formula  theory  forward activation barrier from the adsorbed reactant [eV]  saddle-point energy with respect to the gaseous reactant [eV]
surface reaction CH<sub>2</sub>NH_ads → CH<sub>2</sub>_ads + NH_ads at the Al/Rh-terminated (110) surface of RhAl  RPBE//rev-vdW-DF2  1.06  0.52